Simulation summary

According to optB88-vdW//rev-vdW-DF2, the reaction Si3H8* → SiH3SiHSiH3* + H* on Si-terminated PtSi(011) (axes b < a < c) precovered with 3.8 CH3 per nm² (slab cell with a surface area of 1.58 nm²) (remark: not checked against measurements) has a reaction energy at infinite separation of the adsorbed species of -1.26 eV.
According to r2SCAN+rVV10//rev-vdW-DF2, the reaction MoO2Br* → MoOBr* + O* on Mo/Si-terminated tetragonal MoSi2(110) (remark: this method puts whole depositions too far uphill) has a reaction energy at infinite separation of the adsorbed species of -0.40 eV.